First-principles data

compound; symmetry; theory; remark; result
rhombohedral Li2TeBr6; R-3, rhombohedral; r2SCAN+D3(BJ); -; "hole effective mass (harmonic mean over directions) 2.042 m₀; highest Γ-point phonon frequency of the simulation cell 271.9 cm⁻¹"
monoclinic BaNbSbO6; Cm, monoclinic; HISS; doubtful; hole effective mass (harmonic mean over directions) 2.981 m₀
CsVOCl4; C2; r2SCAN+D3(BJ)-ATM; doubtful; hole effective mass (harmonic mean over directions) 3.950 m₀
monoclinic ordered MgGe2S1.5Se1.5; Cm, monoclinic; r2SCAN; -; hole effective mass (harmonic mean over directions) 0.314 m₀
trigonal Mg2Cd3HgS6; P3m1, trigonal; LDA; -; hole effective mass (harmonic mean over directions) 0.310 m₀
monoclinic NbOI2; C2/m, monoclinic; rVV10; doubtful; hole effective mass (harmonic mean over directions) 2.208 m₀
monoclinic CdMg2S2O; Cm, monoclinic; r2SCAN+D3(BJ); -; hole effective mass (harmonic mean over directions) 0.565 m₀
rhombohedral ZrHgSe2; R-3m, rhombohedral; LAK; -; hole effective mass (harmonic mean over directions) 0.341 m₀
monoclinic NaAgAu2Se2; C2/m, monoclinic; r2SCAN; -; hole effective mass (harmonic mean over directions) 0.568 m₀
BaSe2; I4/mmm; AM05; doubtful: it relaxed to a cell whose proportions differ from the given one's by over 8%; hole effective mass (harmonic mean over directions) 0.764 m₀
monoclinic Ba2ZnO2Br2; C2/m, monoclinic; r2SCAN; doubtful: two programs disagree under PBEsol; hole effective mass (harmonic mean over directions) 3.020 m₀
Mg4HfGeO8; F-43m; r2SCAN; doubtful; hole effective mass (harmonic mean over directions) 2.842 m₀
cubic Sr6SnS8; Fm-3m, cubic; LDA; -; hole effective mass (harmonic mean over directions) 0.582 m₀
ZnSnSe3; R-3; PBEsol; doubtful: the gap is so narrow that the bands may be inverted; hole effective mass (harmonic mean over directions) 0.367 m₀
rhombohedral ZnSnCl6; R-3, rhombohedral; LDA; -; "hole effective mass (harmonic mean over directions) 0.785 m₀; G_Hill 23.03 GPa; Hill Young's modulus EH 58.66 GPa; single-crystal elastic constant C11 67.16 GPa; single-crystal elastic constant C12 23.53 GPa"
rhombohedral CaLa2ZrO6; R-3, rhombohedral; PBEsol; -; "hole effective mass (harmonic mean over directions) 1.941 m₀; G_Hill 56.07 GPa; Hill Young's modulus EH 141.7 GPa; single-crystal elastic constant C11 222.5 GPa; single-crystal elastic constant C12 99.37 GPa"